* Mo(CO)6 adsorbed on the hydroxylated (0001) surface of wurtzite ZnO with 5.6 bridging OH per nm², molecular adsorption, coverage 0.92 nm⁻²: rev-vdW-DF2//r2SCAN+rVV10 (remark: not checked against measurements; the slab has an unscreened polarization field; a bond of the surface opens) adsorption energy (negative if bound) -1.15 eV